Within HSE06, Sc3InBi2O4 [Amm2] (remark: doubtful: the cell and its end members may not have kept one structure) is found to have a formation energy referenced to the I4/mmm phases of Sc<sub>2</sub>BiO<sub>2</sub> and In<sub>2</sub>BiO<sub>2</sub> of -9.363 meV per atom.